SrCa$_{2}$Ni$_{9}$ (space group R$\bar{3}$m) by DFT (PBEsol) => net spin moment 0.19 Bohr magnetons per atom
(1 0 0) Cs$_{2}$NiBr$_{5}$ surface (space group I4mm), d$_{slab}$ = 11.3 Å by HISS => net spin moment 0.12 Bohr magnetons per atom
(0 1 0) LaCrSe$_{3}$ surface (space group Pnma), d$_{slab}$ = 5.9 Å by DFT (PBEsol) => net spin moment 0.60 Bohr magnetons per atom
CrPd4Au4 (space group I4/mmm) by DFT (PBEsol) (remark: not the ground state) => net spin moment 0.39 Bohr magnetons per atom
ErGa (space group Cmcm) by SCAN+rVV10 => net spin moment 1.66 Bohr magnetons per atom
(0 1 0) Ta$_{2}$Co$_{3}$Cu$_{3}$ surface (space group Cm), d$_{slab}$ = 3.6 Å by DFT-LDA => net spin moment 0.18 Bohr magnetons per atom
gamma′-Ni3Al (space group Pm-3m), (311) surface, 6.4 Å film by DFT-LDA => net spin moment 0.14 Bohr magnetons per atom
Mn$_{3}$Cr$_{5}$Co$_{4}$Ge$_{4}$ (space group P$\bar{4}$3m) by LDA (VWN) (remark: doubtful) => net spin moment 0.45 Bohr magnetons per atom
FeB4 (space group P63/mmc), (10-10) surface, 9.9 Å film by r2SCAN meta-GGA => net spin moment 0.28 Bohr magnetons per atom
(1 0 0) CaCo$_{2}$B$_{2}$N surface (space group I4/mmm), d$_{slab}$ = 6.9 Å by r2SCAN meta-GGA => net spin moment 0.30 Bohr magnetons per atom
NaNiO2 (space group P21/c) by DFT-LDA => net spin moment 0.25 Bohr magnetons per atom
rhombohedral perovskite LaMnO$_{3}$ by HISS => net spin moment 0.80 Bohr magnetons per atom
Co3Si (space group I4/mcm) by r2SCAN meta-GGA => net spin moment 0.80 Bohr magnetons per atom
Ba$_{2}$LaRuS$_{3}$O$_{3}$ (space group Fmm2) by HISS => net spin moment 0.30 Bohr magnetons per atom
Co2Pt2NiAl, (010) film, about 7 Å thick (on the ordered crystal's own axes) by HSE06 hybrid DFT => net spin moment 0.88 Bohr magnetons per atom
TiNb, (110) film, about 14 Å thick, with Fe for the outermost Nb by DFT (PBEsol) => net spin moment 0.09 Bohr magnetons per atom